[RPBE] Zr occupying an Al site at the coincidence-site-lattice Σ9 (221)[11̄0] symmetric tilt boundary in CsCl-type NiAl, area per solute atom of 0.74 nm² (remark: not checked against measurements): solute binding energy at the most stable site relative to a substitutional site in bulk NiAl, negative if bound = -0.97 eV